Simulation summary

HSE06 gives NH4BePO4(100) (Pna21) (outermost layer a half-occupied layer of H, subsurface a half-occupied layer of N2H4O2, a half-occupied layer of H and Be, from the bulk band edges) a VBM depth below vacuum of 6.8 eV.